First-principles data

| Compound | Symmetry | Method | DOS near EF (about ±0.4 eV) [states/eV per atom] | Spin polarization near EF [%] | Maximum zone-centre vibrational frequency of the computational cell [cm-1] | Maximum local spin moment [μ_B] | Enthalpy of mixing ΔH_mix from the Pm-3m end members CrNi3 and WNi3 [meV/atom] |
|---|---|---|---|---|---|---|---|
| Ni9WCr2 | P-3m1 | DFT (r2SCAN) | 0.886 | 53.87 | 289.5 | 2.941 | -62.84 |